WC predicts that a (110) surface slab of NaBi (~7 Å thick ({100} of the parent cubic lattice), outermost Na replaced by Rb) has a calculated band gap of 0.00 eV.

LDA predicts that Ta substituting for W in 2H-WSe2 (P63/mmc) (under +0.8% of biaxial strain in the (0001) plane, 25% Ta) (remark: doubtful) has a total spin moment per cell of 0.221 μB and a largest single-site spin moment (m_max) of 0.102 μB.

PBE gives the (001) surface of CoNiAl2 (P21) (9.1 Å film) (remark: doubtful: it includes the strain energy of another functional's geometry) a γ_surf of 2.45 J/m2.

BLYP gives a gallium atom occupying a tin lattice site (Ga_{Sn}) in SnGe (R-3m) (substitution level 1/14) a DOS near EF (about ±0.4 eV) of 0.211 states/eV per atom.

PET-OMat-S (machine-learned potential) gives a neutral S vacancy (site 3 of 3) in Ti2S3Se (P3m1) (24-atom cell, from the pure elements) (remark: doubtful: it includes the strain energy of another functional's geometry) an E_f of 2.20 eV.

PBEsol gives the (010) surface plane of CoFe (Cmmm) (film thickness 12.0 Å) a work function Φ of 5.05 eV.

PBE gives InAlNSb (R3m) (remark: doubtful) a Fermi velocity averaged over the Fermi surface of 3.972 10⁵ m/s.

HSE03 gives the (110) surface plane of chalcopyrite zinc tin antimonide (film thickness 8.9 Å) a valence band maximum below the vacuum level of 4.74 eV.